α-Ti3Au (Pm-3m, cubic) | GGA-PBEsol (remark: without LO-TO splitting) | highest zone-center phonon frequency 268 cm-1
LaIrSbO6 (P312, trigonal) | MACE-MPA-0 (machine-learned potential) (remark: without LO-TO splitting) | highest zone-center phonon frequency 626 cm-1
HfPdCo (I4mm, tetragonal) | GGA-PBEsol (remark: without LO-TO splitting) | highest zone-center phonon frequency 203 cm-1
cooperite (PtS), -0.75% biaxial strain in the (001) plane | DFT-LDA (remark: without LO-TO splitting) | highest zone-center phonon frequency 495 cm-1
InAsS (C2/m, monoclinic) | rev-vdW-DF2 (remark: without LO-TO splitting) | highest zone-center phonon frequency 286 cm-1
C6H10O3 (P3_2, trigonal), at 2 GPa | r²SCAN+D3(BJ) (remark: without LO-TO splitting) | highest zone-center phonon frequency 3392 cm-1
AlB2-type VB2, -0.8% biaxial strain in the (0001) plane | PET-OMat-S (machine-learned potential) (remark: without LO-TO splitting) | highest zone-center phonon frequency 942 cm-1
CoVAl (I4mm, tetragonal) | MACE-MPA-0 (machine-learned potential) (remark: without LO-TO splitting) | highest zone-center phonon frequency 325 cm-1
Os4O5 (Cmcm, orthorhombic) | PET-OMat-S (machine-learned potential) (remark: without LO-TO splitting) | highest zone-center phonon frequency 912 cm-1
TaSn2S6 (R-3, rhombohedral) | rVV10 (remark: without LO-TO splitting) | highest zone-center phonon frequency 338 cm-1
TlMgBiI6 (P312, trigonal) | GGA-PBEsol (remark: without LO-TO splitting) | highest zone-center phonon frequency 205 cm-1
Li2MoO4 (Fd-3m, cubic) | PET-OMAD-S (machine-learned potential) (remark: without LO-TO splitting) | highest zone-center phonon frequency 896 cm-1
InBN2 (P3m1, trigonal) | GGA-PBEsol (remark: without LO-TO splitting) | highest zone-center phonon frequency 1136 cm-1
Cu2ZnPbS4 (I-42m, tetragonal) | PET-OMat-S (machine-learned potential) (remark: without LO-TO splitting) | highest zone-center phonon frequency 298 cm-1
Fe3SnS2 (P63/mmc) | DFT-LDA (remark: without LO-TO splitting) | highest zone-center phonon frequency 396 cm-1
Co2Ga3 (P-4c2, tetragonal) | SevenNet-0 (machine-learned potential) (remark: without LO-TO splitting) | highest zone-center phonon frequency 301 cm-1